Computed values

[r2SCAN+U] FeHO2 in I2_12_12_1: net moment = 0.00 μB/atom
[DFT (r2SCAN)] Ac2O2Se in P-3m1: computed least direct gap = 2.86 eV